Simulation summary

r2SCAN run on cubic Ta₆RhAu [Pm3̄] finished: heat of formation = -0.21 eV per atom
vdW-DF3-opt2 run on La2PoI2 [P-3m1] finished: heat of formation = -1.36 eV per atom
r2SCAN run on cubic Ba₈Sr₈Ca₈Mo₇SeO₄₈ [F4̄3m] finished: heat of formation = -2.85 eV per atom
HSE06 run on trigonal CaZn₂As₂ [P3̄m1] finished: heat of formation = -0.78 eV per atom
r2SCAN run on tetragonal FeCo₄Ni₄ [I4/mmm] finished: heat of formation = -0.02 eV per atom
r2SCAN+rVV10 run on triclinic TaMoReS₆ [P1] finished: heat of formation = -1.02 eV per atom
r2SCANh run on trigonal Tl₄Au₆Se₅ [P31m] finished: heat of formation = -0.28 eV per atom
r2SCAN run on monoclinic Na₅AuO₃ [C2/m] finished: heat of formation = -1.23 eV per atom
PBEsol run on MnP-type IrSi [Pnma] finished: heat of formation = -0.73 eV per atom [expt.: formation enthalpy = -134 kJ/mol, or -0.694 eV/atom (298 K)]
r2SCAN run on monoclinic NiIr₃Si₂ [P2₁/m] finished: heat of formation = -0.50 eV per atom
r2SCAN run on cubic ordered Hf₀.₇₅Zr₀.₂₅N [Pm3̄m] finished: heat of formation = -1.89 eV per atom
r2SCAN run on beta-TaON finished: heat of formation = -2.18 eV per atom
r2SCAN run on orthorhombic CaAu₂Si [Pnma] finished: heat of formation = -0.60 eV per atom
r2SCAN+rVV10 run on orthorhombic CdZn₂Te₂Se [Cmc2₁] finished: heat of formation = -0.60 eV per atom
r2SCAN+rVV10 run on monoclinic ScSeS [C2/m] finished: heat of formation = -1.66 eV per atom
HSE06 run on monoclinic Ag₄ZnGe₂S₇ [Cc] finished: heat of formation = -0.41 eV per atom
r2SCAN run on hexagonal Co₂Ge, spin-unpolarized finished: heat of formation = 0.13 eV per atom
r2SCAN run on Bi15Sc16HfS48 [R3] finished: heat of formation = -1.31 eV per atom
r2SCAN run on trigonal Hf₁₅Ti₁₆MnAl₁₆ [P3̄m1] finished: heat of formation = -0.33 eV per atom
r2SCAN run on hexagonal CaAl₂O₄ finished: heat of formation = -3.31 eV per atom [expt.: CaAl2O4 (P21/c): formation enthalpy = -556.18 kcal/mol (298 K)]
r2SCAN run on L21 Ru₂FeSn finished: heat of formation = -0.10 eV per atom
r2SCAN run on trigonal Rb₂Au₁₂Sn₇ [P3̄] finished: heat of formation = -0.19 eV per atom
r2SCAN+rVV10 run on Tl2MoO4 [C2] finished: heat of formation = -1.68 eV per atom
r2SCAN+rVV10 run on hexagonal KSc₃Se₄ [P6₃/mmc] finished: heat of formation = -1.86 eV per atom
r2SCAN run on ThAuAl2 [Cmcm] finished: heat of formation = -0.70 eV per atom
HSE06 run on orthorhombic CsTbZnSe₃ [Cmcm] finished: heat of formation = -1.61 eV per atom
r2SCAN run on monoclinic Ni₇Ga₃ [C2/m] finished: heat of formation = -0.30 eV per atom
r2SCAN+rVV10 run on hexagonal LiYGe [P6̄2m] finished: heat of formation = -0.83 eV per atom
r2SCAN run on tetragonal ZrTi₂Ge [P4₂/n], spin-unpolarized finished: heat of formation = -0.48 eV per atom
r2SCAN run on HfTa3N6 [P21/m] finished: heat of formation = -1.37 eV per atom
r2SCAN+rVV10 run on rhombohedral CaPt [R3̄m] finished: heat of formation = -0.67 eV per atom
r2SCAN+rVV10 run on hexagonal ScRuGe [P6̄2m] finished: heat of formation = -0.87 eV per atom